formula, symmetry, method, gravimetric heat capacity at constant volume (298 K) [J/(g K)]
monoclinic SnRb2SbH, "P21/m, #11", r²SCAN+rVV10, 0.261
Ag3SbSe4, Pmn21, r²SCAN+rVV10, 0.253